DFT-PBEsol run on willemite-II N4Si3, +2.4% biaxial strain in the (111) plane finished: strain energy per atom = 19.99 meV atom⁻¹, half-trace of the in-plane stress tensor (compression negative) = 13.63 GPa
r²SCAN+rVV10 run on tetragonal S2SnZn [P4mm, #99], at 2 GPa finished: volume = 21.9 Å^3/atom
DFT-PBEsol run on orthorhombic CrN2Ti [Pmm2, #25] finished: lowest optical-branch frequency at the BZ center (negative for an imaginary mode) = 283.6 cm^-1
DFT-PBE run on rhombohedral CoFe2Mn [R-3m, #166] (remark: doubtful) finished: magnetic moment = 0.83 μ_B/atom
GW (G₀W₀@PBE) run on trigonal ordered Sc0.25In0.75N [P3m1, #156] finished: theoretical minimum vertical band gap = 1.035 eV
WC run on tetragonal CuLaOS [P4/nmm, #129], +2% biaxial strain in the (001) plane, other dimensions held finished: theoretical band gap = 1.53 eV; vs measured: unstrained CuLaOS (P4/nmm): optical gap 3.1 eV (reflectivity)
TPSS run on orthorhombic Co3NiSi8 [Pmmm, #47] finished: theoretical band gap = 0.00 eV
SevenNet-l3i5+D3(BJ) (machine-learned potential) run on trigonal SSe3SnTi [P3m1, #156] finished: lowest optical-branch frequency at the BZ center (negative for an imaginary mode) = 26.77 cm^-1